Simulation summary

transition-state theory on HSE06-D3(BJ)//r²SCAN+rVV10 gives RuO4 adsorbed on a full inhibitor layer of trichloro(propyl)silane (bound by Si(nPr)Cl3 + H* → SiC3H7Cl2* + HCl; 2.6 per nm²) on amorphous Si3N4 film surface with NH2 and NH site densities of 4.3 and 4.3 nm⁻², respectively (1.16 nm² surface unit cell, gas-phase pressure of 10 Pa) (remark: not checked against measurements; one patch of a glass that a learned potential made; the slab has a lower form; with estimated vibrations) a base-10 logarithm of the equilibrium fractional coverage of the intact adsorbate at 250 °C, without reactions of -8.4.
transition-state theory on HSE06-D3(BJ)//r²SCAN+rVV10 gives the reaction C5H9O2* + H2 → tBuCOOH + H* at a full inhibitor layer of pivalic acid (bound by tBuCOOH + OH* → C5H9O2* + H2O; 3.6 per nm²) on a-Al2O3 with an OH site density of 7.2 sites/nm² (1.11 nm² surface unit cell, gas-phase pressure of 10 Pa) (remark: r2SCAN+rVV10 missed its lab check on layers' densities and losses; a higher saddle may lie on the way; one patch of a glass that a learned potential made; the loss may only thin the layer; the slab has a lower form) a lg(r_net / s⁻¹) per site, competing pathways excluded, T = 150 °C of -16.3, a lg(r_net / s⁻¹) per site, competing pathways excluded, T = 250 °C of -11.6, a lg(r_net / s⁻¹) per site, competing pathways excluded, T = 350 °C of -8.6 and a lg(r_net / s⁻¹) per site, competing pathways excluded, T = 450 °C of -6.7.
transition-state theory on rev-vdW-DF2//r²SCAN+rVV10 gives the etch step *WOF + *F → WOF2(g) (the W is an adatom, and takes F from the terrace) on W(110) with 8.0 F per nm² on its terrace (1.13 nm² cell) (remark: not checked against measurements; a higher saddle may lie on the way; other bonds change too; the products lie above the transition state; the saddle may be that of another motion) a log10 of the rate constant for crossing the barrier (in s⁻¹) at 25 °C of -1.0, a log10 of the rate constant for crossing the barrier (in s⁻¹) at 250 °C of 4.9 and a log10 of the rate constant for crossing the barrier (in s⁻¹) at 600 °C of 8.0.
binary-encounter-Bethe (BEB) theory on Hartree-Fock orbitals with an ωB97M-V threshold predicts that gaseous ClF5 (name: chlorine pentafluoride) (remark: not checked against measurements) has a k_iz (Maxwellian, T_e = 2 eV) of 1.1e-17 m³/s, a k_iz (Maxwellian, T_e = 3 eV) of 1.8e-16 m³/s, a k_iz (Maxwellian, T_e = 5 eV) of 2.4e-15 m³/s and a k_iz (Maxwellian, T_e = 10 eV) of 2.3e-14 m³/s.
LAK on r²SCAN geometries gives an H atom (neighbours Zn at 1.69 Å (which has 3 O), Zn at 1.86 Å (4 O), Zn at 2.01 Å (2 O); nearest O at 2.72 and 2.90 Å) at an O vacancy holding one H (charge -1; as H on metal; the missing O was bonded to 4 Zn; nearest metals Zn at 1.8 Å, Zn at 1.9 Å, Zn at 2.1 Å, Zn at 2.7 Å and Zn at 3.1 Å) in amorphous In-Zn-O with In:Zn = 1:5 (remark: such values missed their lab check, which had only other elements; a learned potential made the glass; it may ionize in a larger cell; metals trap two of the electrons, and in HSE06 such forms are almost never as stable as charge +1; the sign means little, as η is near 1) a C_Q (e²qQ/h) of ²H of -0.037 MHz and an asymmetry parameter η of the electric field gradient tensor of 0.92.
HSE06 on r²SCAN geometries gives a Ga atom (neighbours O at 1.84, 1.84, 1.89 and 2.08 Å; nearest metal Ga at 2.89 Å; 2.14 Å from the defect) at an O vacancy (charge +1; the missing O was bonded to 1 In, 1 Ga and 1 Zn; nearest metals In at 2.0 Å, Ga at 2.1 Å, Zn at 2.2 Å, Ga at 3.3 Å and Ga at 3.7 Å) in amorphous oxide with a metal composition of In:Ga:Zn = 1:4:1 (remark: a learned potential made the glass; this form is never the stable one in HSE06) a s-projected atomic spin population (PAW sphere) of 0.008 electrons, a p-electron spin moment of the atom within its PAW sphere of 0.013 electrons and a d-projected spin population within the atomic PAW sphere of 0.007 electrons.
HSE06 on r²SCAN geometries predicts that an O atom (neighbours Zn at 1.95 Å (which has 4 O), Zn at 1.97 Å (4 O), In at 2.12 Å (6 O), In at 2.37 Å (6 O); 2.49 Å from the defect) at interstitial H (charge 0; as H on metal; nearest metals Zn at 1.8 Å, In at 2.4 Å, Zn at 2.6 Å, In at 2.7 Å and Zn at 2.8 Å) in low-density non-crystalline InGaZnO4 (mass density 5.24 g/cm³) (remark: a learned potential made the glass; the structure isn't a minimum in HSE06; this form is never the stable one in HSE06) has a s-projected atomic spin population (PAW sphere) of 0.004 electrons and a p-electron spin moment of the atom within its PAW sphere of 0.086 electrons.
HISS gives interstitial H near the a-HfO2/a-InGaZn4O7 interface (depth 0.7 Å from interface 2 into amorphous HfO2, bonded to 1 O (charge +1), to 1 In + 1 Zn (charge -1), E_F at VBM(a-InGaZn4O7), relative to gas-phase H2 molecules) (remark: one site in one model; not checked against measurements) an E_form(q = +1) of -4.24 eV.
a collision-limit estimate on ωB97M-V//PBE0-D3(BJ) predicts that the gas-phase reaction IrCp(CO)(OH2) → IrCp(CO) + H2O (remark: not checked against measurements; a ground state's spin is unsure) has a log10(k∞,max/s⁻¹) at 200 °C of 9.2, a log10(k∞,max/s⁻¹) at 300 °C of 10.6 and a log10(k∞,max/s⁻¹) at 400 °C of 11.7.
r²SCAN on HSE06 geometries predicts that interstitial Re in diamond cubic Si (space group Fd-3m) (charge 0, spin 1/2, about D2 symmetry, nucleus: Si with 4 Si at 2.35 to 2.36 Å, 4.5 Å from the atom with the most spin, mean of 4 alike, the higher in isotropic coupling's size of 2 such) (remark: sensitive to the k-mesh; the isotropic part lacks core polarization) has an isotropic hyperfine interaction with the ²⁹Si nucleus of -24.7 MHz and a silicon-29 dipolar hyperfine coupling constant (A∥ − A_iso)/2 of -0.71 MHz.
r²SCAN+rVV10 predicts that SiCl4 adsorbed on fluorinated bixbyite Y2O3(111) with 3.1 bridging F per nm² (non-dissociative adsorption, θ = 0.52 nm⁻²) (remark: not checked against measurements; at best metastable, as a reacted form is lower in r2SCAN+rVV10) has an energy of adsorption, negative when adsorption is favorable of -1.72 eV.
HSE06 gives an O vacancy near the interface of amorphous SiO2 on amorphous InGaZnO4 (model 2) (3.0 Å into the amorphous SiO2 from interface 2, at a site bonded to 2 Si) (remark: one site in one model) a total spin magnetization in charge state +2 of 0.00 Bohr magnetons and a shortest Si-Si distance across the vacancy in charge state +2 of 3.16 Å.